Computed values

compound & system & method & remark & initial-state chemical shift of the Ga 1s binding energy from its mean in the defect-free film [eV] & initial-state Ga 1s core-level binding energy shift relative to the same atom in the defect-free structure [eV] \\
\hline
amorphous 1:1:4 indium-gallium-zinc oxide & Ga atom (bonded to 4 O; 3.41 Å from the defect) at an O vacancy (charge 0; the missing O was bonded to 1 In and 3 Zn; nearest metals Zn at 1.5 Å, Zn at 1.7 Å, Zn at 1.8 Å, In at 2.3 Å and Zn at 3.3 Å) & DFT-r2SCAN & not checked against measurements; a learned potential made the glass; with the core hole its sign may differ & 0.06 & 0.03 \\
a-InGaZnO4 & Ga atom (bonded to 4 O; 3.64 Å from the defect) at interstitial H (charge -1; as a hydroxyl; nearest metals Zn at 2.2 Å, Ga at 2.2 Å, Ga at 2.6 Å, Zn at 2.8 Å and In at 3.1 Å) & DFT-r2SCAN & not checked against measurements; a learned potential made the glass; metals trap two of the electrons, and in HSE06 such forms are almost never as stable as charge +1; includes a lasting rearrangement of the glass; without the cell's charged background, about 0.2 eV higher per unit of positive charge; with the core hole its sign may differ & -0.26 & 0.00 \\